α-ZrSi was studied in r²SCAN, where its plasma energy equals 2.8 eV, its root mean square Fermi speed equals 0.50 ×10⁶ m/s, its coupling weighted logarithmic mean phonon energy equals 26 meV, its coupling weighted root mean square phonon energy equals 30 meV, its lambda times mean square phonon energy equals 140 meV² and its phonon energy below which half of lambda lies equals 23 meV.
Within r²SCAN, DyCoC2 (Amm2) is found to have a plasma energy (a) of 2.4 eV, a plasma energy (b) of 2.0 eV and a plasma energy (c) of 2.1 eV.